With RPBE//r2SCAN+rVV10, we obtain for the etch step *In + *OH + HF(g) + NH3(g) → *In-F + H2O(g) + NH3(g) (HF turning OH into H2O, with NH3 as the proton's relay) on hydroxylated bixbyite In2O3(111) with 3.4 bridging OH per nm² (1.78 nm² surface cell) (remark: not checked against measurements; a better way to the gas may need less; includes a rearrangement after desorption) a ΔE_des for removal of both gas-phase products of 0.97 eV. Calculations on a Si atom (bonded to H and 2 N, and to 2 Ru of the surface) of intact adsorbed SiH2(NEt2)2 on Ru(0001), with a quarter layer of O in hcp hollows (2×2) (coverage 0.57 per nm²) with PBEsol ΔSCF on r2SCAN+rVV10 geometries (remark: not checked against measurements; partly dissociated, with a bond stretched by over 18%; at best metastable, as a reacted form is lower; a bond of the surface opens) yield a core-level Si 2p3/2 binding-energy shift (relative to Si bonded to 2 H and 2 N in gaseous SiH2(NEt2)2, after adding the adsorbate-free surface's work function) of -0.18 eV. With RPBE//rev-vdW-DF2, we obtain for atomic H adsorbed on Ni/Si-terminated NiSi(111) precovered with 6.0 I per nm² (1.16 nm² cell) (remark: the same calculation in rev-vdW-DF2 missed its lab check on clean surfaces) a H2(g)-referenced formation energy of -0.03 eV and a change in E_ads with respect to the pristine surface (positive = less strongly bound) of 0.50 eV. With HSE06, we obtain for an O vacancy near the interface of HfO2/SiO2 on Si(001) (0.8 Å into the amorphous SiO2 from interface 3, the second interface of SiO2 with HfO2, at a site bonded to 2 Hf + 1 Si) (remark: one site in one model; one charge is only metastable; the defect moves or rebonds away from this site; not converged with the cell's size; this method missed its lab check; includes rebonding) a ΔQ (+1/0) of 11.5 amu^½ Å. Calculations on polar Pca2₁ HfO2 with cation-site fractions of 3.12% La and 3.12% P (no applied stress, Hf30LaPO64 quasirandom supercell (one configuration), homogeneous reversal via polar-spacer layer interchange) with LDA (remark: not checked against measurements) yield an E_reversed − E_initial (dopants fixed in place) of 6.9 meV per formula unit and a switched charge density along c divided by two (Ps) of 49.3 μC/cm2. Calculations on an ordered monolayer of the amine C6H7N (R-NH2 → RNH2*, R = phenyl) on bare tetragonal SrTiO3(001), SrO-ended with BEEF-vdW on rev-vdW-DF2 geometries (remark: this kind of calculation missed its lab check; at one density or more, protons moved, so the layer isn't quite the equation's product) yield a grafting density giving the lowest per-molecule energy (of 2.2, 3.3 and 4.95) of 2.20 molecules/nm². Calculations on scandium on the hafnium site neighboring nitrogen on the oxygen site in ordered Hf0.5Zr0.5O2 (Pc) (polar orthorhombic phase, Hf and Zr in alternate (001) planes, charge +3, spin 1/2, on the O site with 2 Hf and 1 Zr at a mean 2.11 Å, about C1 symmetry, nucleus: Zr with 7 O at 2.09 to 2.31 Å, 3.06 Å from the atom with the most spin) with HSE06 (remark: the isotropic part is numerically unsure by about 3 MHz; the isotropic part lacks core polarization) yield an A(⁹¹Zr) principal value (smallest in magnitude) of -15.6 MHz, a ⁹¹Zr hyperfine interaction tensor eigenvalue of second-largest magnitude of -15.7 MHz and an A(⁹¹Zr) principal value (largest in magnitude) of -25.8 MHz. Calculations on substitutional F on the O site in amorphous In-Zn-O (In:Zn = 5:1) (mean across sites) with HISS + transition-state theory with r2SCAN prefactors (remark: a learned potential made the glass; not checked against measurements; a lower hop is often missed; one hop doesn't show how mobile it is) yield a log10 of the lowest-barrier hop rate per second, charge +1, F moving to another site, at 100 °C of -9.0, a log10 of the lowest-barrier hop rate per second, charge +1, F moving to another site, at 250 °C of -2.8 and a log10 of the lowest-barrier hop rate per second, charge +1, F moving to another site, at 400 °C of 0.6. Calculations on a Ga atom (with a share of the trapped electrons; neighbours O at 1.87, 1.97 and 1.98 Å; nearest metal Zn at 2.60 Å; 1.54 Å from the defect) at an O vacancy with one H 2.0 Å away (charge -1; as H on metal; the missing O was bonded to 2 Ga and 2 Zn; the metals nearest to the vacant site are Ga at 1.5 Å, Zn at 1.6 Å, Ga at 2.0 Å, Zn at 2.7 Å and Zn at 2.8 Å) in amorphous gallium-zinc oxide (2:1 Ga:Zn) with r²SCAN (remark: such values missed their lab check; a learned potential made the glass; metals trap two of the electrons) yield a gallium-71 quadrupolar coupling C_Q of -25.5 MHz and an EFG asymmetry parameter η of 0.45. Calculations on the reaction F* + BF2* → BF3 (ligand's removal by a reducing agent's fragment; following BF3 → BF2* + F*; the grafted B is bonded to two Cu of the surface) on clean Cu(111) (0.88 nm² surface cell) with transition-state theory on RPBE//r2SCAN+rVV10 (remark: not checked against measurements) yield a log10 k (k in s⁻¹) at 100 °C of 9.4, a log10 k (k in s⁻¹) at 200 °C of 10.1, a log10 k (k in s⁻¹) at 300 °C of 10.5 and a log10 k (k in s⁻¹) at 400 °C of 10.8. Calculations on the band of the symmetric C-H stretch of CH2 bonded to Al and C (one mode per cell) at the reacting site after the step O-H* + AlEt3 → O-AlEt2* + C2H6 on hydroxylated monoclinic HfO2(-111), with 2.3 terminal OH and 2.3 bridging OH per nm² (1.3 nm² cell) with r2SCAN+rVV10 (remark: such values missed their lab check in r2SCAN+rVV10; the product may have lower forms) yield a vibrational frequency in the harmonic approximation of 2981 1/cm, an anharmonic frequency (Morse estimate) of 2849 1/cm and a harmonic frequency ω of the deuterated analog (D for H) of 2167 1/cm. With PBEsol ΔSCF on r2SCAN+rVV10 geometries, we obtain for a C atom (bonded to 3 H and N; C-N 1.45 Å; one of 2 alike) of intact adsorbed Ta(NMe2)5 on Ir(111)-(2×2)-O (θ = 1/4, fcc sites) (coverage 0.98 × 10¹⁴ cm⁻²) (remark: not checked against measurements; at best metastable, as a reacted form is lower) a C 1s XPS chemical shift vs. C bonded to 3 H and N in gas-phase Ta[N(CH3)2]5 (adsorbate-free surface work function added) of -0.12 eV. With optB88-vdW//rev-vdW-DF2, we obtain for Al(dmap)(CH3)2 adsorbed on Al-terminated θ-CuAl2(001) precovered with 3.3 dmap per nm² (1.83 nm² cell, dmap: 1-dimethylamino-2-propoxide) (remark: the same calculation in rev-vdW-DF2 missed its lab check on clean surfaces; it binds differently on the clean surface) a change in E_ads with respect to the pristine surface (positive = less strongly bound) of 0.92 eV. Calculations on an N vacancy near the interface of Si3N4 on the polar faces of GaN (amorphous Si3N4 on GaN(000-1) (N face), interface no. 2, 3.7 Å from the interface into the Si3N4, site with 3 Si nearest neighbours) with HSE06 (remark: one site in one model) yield a total spin magnetic moment (q = +2) of 1 μ_B, a shortest Si···Si separation across the vacancy, charge state +2 of 3.11 angstrom and a peak single-atom spin from Hirshfeld population analysis, on Si, in the +2 charge state of 0.60 μ_B. Calculations on the reaction Zr(MeCp)* → Zr(cyclo[C(CH2)CHCHCHCH])* + H* on Al-terminated D023-ZrAl3(110) with harmonic transition-state theory on optB88-vdW//rev-vdW-DF2 (remark: the same calculation in rev-vdW-DF2 missed its lab check on barriers; the barrier may be too low, as DFT didn't follow the whole path) yield a log10 k_fwd (s⁻¹) at 200 °C of 3.0, a log10 k_fwd (s⁻¹) at 300 °C of 4.6, a log10 k_fwd (s⁻¹) at 400 °C of 5.8 and a log10 of the site-normalized backward rate constant in s⁻¹ at unit coverages, 300 °C of 7.0. With HSE06+rVV10 on r2SCAN+rVV10 geometries, we obtain for one zirconium atom on an unsupported 1T-phase PtS2 monolayer with one sulfur vacancy on the upper side (remark: the same calculation in r2SCAN+rVV10 missed its lab check) a penetration transition-state energy vs. free atom of -4.63 eV and a relative energy of the pass-through transition state (zero: adatom on pristine sheet) of 1.23 eV.